Compound & Case & Theory & Remark & ¹⁷O NMR quadrupolar coupling parameter C_Q [MHz] \\
\hline
amorphous InGaZnO4 & O atom (bonded to 2 Ga and 1 Zn; 3.10 Å from the defect) at interstitial H (charge -1; as a hydroxyl; nearest metals Ga at 2.5 Å, Ga at 2.7 Å, In at 2.8 Å, Ga at 3.2 Å and Zn at 3.2 Å) & HSE06 on r2SCAN geometries & such values missed their lab check; a learned potential made the glass; it may ionize in a larger cell; metals trap two of the electrons, and in HSE06 such forms are almost never as stable as charge +1; includes a lasting rearrangement of the glass & 4.84 \\